{"compound": "In3GaTeSe3", "space_group": "Pm, monoclinic", "system": "nanosheet, 2-layer-thick film", "method": "HSE06+D3(BJ)", "calculated band gap [eV]": 1.8}
{"compound": "KBiSeTe", "space_group": "R3m", "system": "(11-20) surface, 6.6 Å film", "method": "DFT (LDA)", "calculated band gap [eV]": 0.9}
{"compound": "intermetallic Y2Ni2Sn", "system": "(010)-oriented film, roughly 11 Å in thickness, outermost Ni sites occupied by Pd", "method": "AM05", "calculated band gap [eV]": 0.0}
{"compound": "GePtO4", "space_group": "Cmmm, orthorhombic", "method": "BEEF-vdW", "calculated band gap [eV]": 0.0}